First-principles data

Q: What does r²SCAN+rVV10 give for the SrMoO3(001)/wz-GaN(0001)/SrMoO3(001) heterostructure in short circuit with MoO2 electrode termination at both interfaces (single-domain ferroelectric 8 cation planes thick, misfit taken up by straining cubic perovskite SrMoO3, abrupt interfaces) (remark: not checked against measurements; a band edge is near the Fermi level in r2SCAN+rVV10, so carriers may spill into the film)?
A: The out-of-plane polarization in the film's middle as a share of the bulk's is 98 %.

Q: What does r²SCAN+rVV10 give for a slab of hexagonal wurtzite Ga0.67Sc0.33N(0001) in contact on both sides with the B-terminated surface of short-circuited ZrB2(0001) electrodes (8 cation layers thick, ordered alloy with zigzag minority-cation chains, AlB2-type ZrB2 strained to match the film, abrupt interfaces, single domain) (remark: not checked against measurements)?
A: The out-of-plane polarization in the film's middle as a share of the bulk's is 104 %.